Simulation summary

We ran MS1 on Zr substituting for Y in Y2Au3Ga4Al [C222] (1 in 6) (remark: doubtful: it includes the strain energy of another functional's geometry) and found that its ΔE_sub is 1.32 eV.
We ran LAK on Mg3SiGe [Pmc21] and found that its density of electronic states g(E) within roughly 0.4 eV on either side of the Fermi level is 0.258 states/eV per atom.
When cubic AgTeF6 [Fm-3m, no. 225] is calculated with PET-MAD-S 1.6 (machine-learned potential), the incompressibility is 41 GPa.
We ran hybrid DFT (HSE06) on a (100) slab of WAgCu (~11 Å thick) and found that its density of electronic states g(E) within roughly 0.2 eV on either side of the Fermi level is 0.449 states/eV per atom.
We ran r²SCAN+D3(BJ) on Sn3SSe5 [P31m] and found that its cell parameter a is 6.577 angstrom, its lattice parameter c is 6.187 angstrom, its ρ_calc is 5.610 g cm⁻³, its mean nearest-neighbour distance is 2.655 angstrom and its average distance from Sn to its 6 nearest neighbors is 2.689 angstrom.
When the (110) surface plane of tetragonal Hf4MoPd3 [P4/mmm, no. 123] (9.2 Å thick film) is calculated with hybrid DFT (HSE06), the work function is 3.98 eV.
When the (100) surface plane of tetragonal In2AlPSb2 [I-4m2, no. 119] (6.6 Å thick film) is calculated with PET-OMat-S (machine-learned potential), the surface energy is 0.48 J/m^2.
We ran DFT (r2SCAN) on tetragonal NdNiSb2 [P4/nmm, no. 129] and found that its total magnetic moment per atom is 0.89 Bohr magnetons per atom.
When the (100) surface plane of orthorhombic YMoO3 [Pnma, no. 62] (5.9 Å thick film) is calculated with DFT (r2SCAN) (remark: not the ground state; doubtful: the cell's symmetry or starting geometry may have kept it from a lower structure), the surface energy is 1.58 J/m^2.
We ran SCAN+rVV10 on a Si dopant on a N site (site 1 of 5) in orthorhombic Ga2Al2BN5 [Imm2, no. 44] (with 10% silicon) and found that its theoretical E_gap (HOMO-LUMO) is 0.000 eV.
When the (101) surface of Ba5CaMg4 [P4/mmm] (8.4 Å film) is calculated with DFT-PBEsol (remark: doubtful), the density of electronic states g(E) within roughly 0.2 eV on either side of the Fermi level is 1.288 states/eV per atom.
We ran r²SCAN+rVV10 on a neutral vacant Mn site in monoclinic MgMn2Cl6 [C2/m, no. 12] (36 atoms/cell) (remark: not the ground state) and found that its mean outward relaxation of the nearest neighbours around the defect is 0.093 angstrom and its largest atomic shift in the host crystal is 0.260 angstrom.
When trigonal ZrHf2S6 [P-31m, no. 162] is calculated with DFT-PBEsol, the theoretical band gap Eg is 0.86 eV.
When a Cd dopant on a Ga site in trigonal Sc3RuGa2Al3 [P31m, no. 157] (sublattice concentration 1/6) is calculated with hybrid DFT (HSE06), the density of electronic states g(E) within roughly 0.4 eV on either side of the Fermi level is 0.438 states/eV per atom.
When monoclinic Pb2FeBiO6 [C2/m, no. 12] is calculated with r²SCAN+rVV10 (remark: not the ground state), the density of electronic states g(E) within roughly 0.2 eV on either side of the Fermi level is 0.027 states/eV per atom, the spin polarisation in the vicinity of the Fermi level is 40.99 % and the maximum local spin moment is 2.569 μB.
We ran DFT (r2SCAN) on the (110) surface plane of tetragonal Ti3Nb2Ru5 [P4/mmm, no. 123] (8.7 Å thick film) and found that its surface energy is 2.45 J/m^2.